First-principles data

Compound	Space group	Case	Method	Result
Sc3AsS2	P-3m1	spin-orbit: if heavy	linear response in r2SCAN	electron-phonon coupling constant 0.50
alpha-CrSr2O4	-	-	DFT-r2SCAN	magnetic moment 0.0 Bohr magnetons per atom